LaPtI in #164, +2.25% (0001) biaxial strain by HSE06+D3 (remark: without LO-TO splitting) => top zone-centre optical mode 164 cm-1
Mg2Rh2P in #127 by PET-OMat-S (machine-learned potential) (remark: without LO-TO splitting) => top zone-centre optical mode 378 cm-1